DFT results

Within r2SCAN meta-GGA, Pd4Pt4Te15S [P3m1, no. 156] is found to have an electronic density of states near the Fermi level (within about 0.4 eV) of 0.407 states/eV per atom. Hg_Ga in GaHf2Sb3 [P-4m2, no. 115] (1 in 4) was studied in DFT (PBE), where its electronic density of states near the Fermi level (within about 0.4 eV) equals 0.390 states/eV per atom. A neutral Co vacancy in NiCoSi4 [R-3m] (24-atom cell) was studied in DFT-LDA, where its electronic density of states near the Fermi level (within about 0.4 eV) equals 0.273 states/eV per atom. A neutral H interstitial in LaCoSi [P4/nmm] (24-atom cell) was studied in r2SCAN meta-GGA, where its electronic density of states near the Fermi level (within about 0.4 eV) equals 0.541 states/eV per atom, its spin polarization around the Fermi energy equals 23.86 % and its maximum local spin moment equals 0.585 Bohr magnetons. Fe3NiSb7As [Pm] was studied in AM05, where its electronic density of states near the Fermi level (within about 0.4 eV) equals 0.513 states/eV per atom, its spin polarization around the Fermi energy equals -21.67 % and its maximum local spin moment equals 0.865 Bohr magnetons. Fe2CaPAs [I4mm, no. 107] was studied in RPBE, where its electronic density of states near the Fermi level (within about 0.4 eV) equals 0.543 states/eV per atom. Within revTPSS, Ta2NbTi2C5 [R3m, no. 160] is found to have an electronic density of states near the Fermi level (within about 0.4 eV) of 0.296 states/eV per atom. Within DFT (PBE), a neutral N vacancy (next to 2 Nb and 4 V) in Nb2V2CN3 [P1] (32-atom cell) is found to have an electronic density of states near the Fermi level (within about 0.4 eV) of 0.511 states/eV per atom. Neutral v_Si (next to 1 Mo, 5 Si and 4 W) in MoWSi4 [P4/mmm, no. 123] (24-atom cell) was studied in WC, where its electronic density of states near the Fermi level (within about 0.4 eV) equals 0.348 states/eV per atom. Within DFT (PBE), AuGaAl [R-3m] is found to have an electronic density of states near the Fermi level (within about 0.4 eV) of 0.277 states/eV per atom. Within r2SCAN meta-GGA, Zn_Ag (6-fold site) in Ag5Ba [P6/mmm, no. 191] (under -0.8% of biaxial strain in the (0001) plane, 10% Zn) is found to have an electronic density of states near the Fermi level (within about 0.4 eV) of 0.428 states/eV per atom. C_N in Ga2NAs [R3m, no. 160] (1 in 7) was studied in MS2, where its electronic density of states near the Fermi level (within about 0.4 eV) equals 0.120 states/eV per atom. V6Ni16Si7 [Fm-3m] was studied in DFT-LDA, where its electronic density of states near the Fermi level (within about 0.4 eV) equals 0.973 states/eV per atom, its spin polarization around the Fermi energy equals 16.32 % and its maximum local spin moment equals 0.787 Bohr magnetons. Within DFT (PBE), C_N in ZrHfN2 [P-6m2, no. 187] (25% C) is found to have an electronic density of states near the Fermi level (within about 0.4 eV) of 0.263 states/eV per atom. Within WC, TiHfN2 [P4/mmm, no. 123] is found to have an electronic density of states near the Fermi level (within about 0.4 eV) of 0.408 states/eV per atom. Within r2SCAN meta-GGA, NiRuZrSi2 [I-4m2, no. 119] is found to have an electronic density of states near the Fermi level (within about 0.4 eV) of 0.448 states/eV per atom.